First-principles data

Task: estimate the PBE+D3(BJ) result for cubic perovskite CsHgF₃ (remark: doubtful: it includes the strain energy of another functional's geometry).
Answer: formation energy from the elements -2.1 eV atom⁻¹

Q: What does PBEsol give for tetragonal KLaRu₂O₆ (space group #123)?
A: The formation energy from the elements is -1.8 eV atom⁻¹.

Q: What does PBEsol give for trigonal ZrTiSi₂O₈ (space group #150) (P321 chemical order, 100% hetero-pairs) (remark: doubtful: it includes the strain energy of another functional's geometry)?
A: The formation energy from the elements is -2.9 eV atom⁻¹.

Q: What does LDA give for SnSi2O6 (space group C2) (+1% uniaxial strain along [100])?
A: The distance from Si to its farthest first-shell neighbor is 1.634 Å and the mean transverse normal strain is -0.339 %.

Task: estimate the PBE+D3(BJ) result for an atomically thin sheet of AsSbSTe₂ (biaxial in-plane strain ε = +3%).
Answer: electron effective mass 0.09 mₑ

Q: What does PBE give for tetragonal Sr₂BiAsO₆ (space group #87) ((001)-plane biaxial strain: -4.5%, cell clamped out of plane) (remark: doubtful)?
A: The hole effective mass (harmonic mean over directions) is 1.125 mₑ.

Q: What does PBEsol give for orthorhombic Ti₃TaSi₄ (space group #47) (uniaxial [001] strain of -1.2%)?
A: The calculated electronic band gap is 0.0 eV.

Q: What does PBEsol give for MgZn3O4 (space group P3m1) (-1% biaxial strain in the (11-20) plane)?
A: The hole effective mass (harmonic mean over directions) is 0.624 mₑ, the strain energy E_s is 1.436 meV atom⁻¹ and the ⟨σ_∥⟩ (tension positive) is -1.759 GPa.

Task: estimate the r²SCAN result for an atomically thin sheet of RuCrCl₆.
Answer: magnetization M 0.5 Bohr magnetons per atom

Q: What does LAK give for orthorhombic Ni₄GeSi (space group #31)?
A: The calculated electronic band gap is 0.0 eV.

Task: estimate the TPSS result for B2 CoFe (space group #221).
Answer: magnetization M 2.3 Bohr magnetons per atom
Measurements on CoFe (Pm-3m) find a saturation moment per atom of 2.42 μB (ordered alloy).

Task: estimate the PBEsol result for Li2RhGa (space group F-43m) (-3% biaxial strain in the (001) plane).
Answer: crystal density 6.090 g/cm3, average nearest-neighbor distance 2.550 Å, shortest Li–neighbor distance in the first coordination shell 2.550 Å, distance from Li to its farthest first-shell neighbor 2.550 Å and out-of-plane strain ε_⊥ for the (001) orientation 4.497 %

Task: estimate the PBEsol result for cubic SrS (space group #225) (constrained to the CaS lattice).
Answer: low-frequency dielectric constant 10
In the lab, unstrained SrS (NaCl structure, Fm-3m) shows a static permittivity of 8.5 (polycrystal, 298 K).

Q: What does PBEsol give for tetragonal Ba₂ZrTiO₆ (space group #123) (-1.2% (001) biaxial strain)?
A: The electron effective mass is 0.57 mₑ.

Task: estimate the PBEsol result for orthorhombic NbTaV₂Si₄ (space group #47).
Answer: lattice parameter a 3.352 Å, lattice parameter b 4.437 Å, unit cell dimension c 7.576 Å, crystal density 7.192 g/cm3, average nearest-neighbor distance 2.506 Å and shortest V–neighbor distance in the first coordination shell 2.480 Å

Q: What does PBEsol give for rhombohedral MgBi₂TiO₆ (space group #148) (+3% (0001) biaxial strain)?
A: The lattice parameter a is 5.805 Å, the unit cell dimension c is 13.16 Å, the crystal density is 7.604 g/cm3, the average nearest-neighbor distance is 2.076 Å, the shortest Ti–neighbor distance in the first coordination shell is 1.979 Å and the distance from Ti to its farthest first-shell neighbor is 1.979 Å.

Task: estimate the PBEsol result for MgCuP (space group Pnma) (+1% biaxial strain in the (100) plane).
Answer: atomic volume 15 A^3/atom

Task: estimate the PBEsol result for monoclinic GeSi₂O₆ (space group #5) (constrained to the TiSi₂O₆ lattice).
Answer: min. optical phonon freq. at Γ (imag. as negative) 67.28 1/cm, ⟨ε_∞⟩ 2.517 and long-wavelength index of refraction (isotropic average) 1.586

Q: What does LDA give for trigonal GeSiCSn (space group #156)?
A: The atomic volume is 17 A^3/atom.

Task: estimate the PBE+D3 result for tetragonal MgHgZn₂Te₄ (space group #115) (uniaxial [100] strain of -2.25%).
Answer: electron effective mass 0.08 mₑ

Q: What does PBE+rVV10L give for orthorhombic ZrTiSi₂ (space group #31)?
A: The N(E) within ~0.2 eV of E_F is 0.292 states/eV per atom.

Q: What does SevenNet-0 (machine-learned potential) give for a sheet of HfSSe (-0.8% uniaxial strain along a shortest lattice vector)?
A: The strain energy E_s is 0.432 meV atom⁻¹ and the uniaxial stress as force per unit width (positive for tension) is -0.439 N/m.

Task: estimate the PBE result for orthorhombic PdPt₂S₃ (space group #36).
Answer: atomic volume 18 A^3/atom

Q: What does GFN1-xTB (tight binding) give for orthorhombic WMo₃S₈ (space group #25) (remark: doubtful: it relaxed to a cell whose proportions differ from the given one's by over 8%)?
A: The calculated E_g (direct) is 1.248 eV.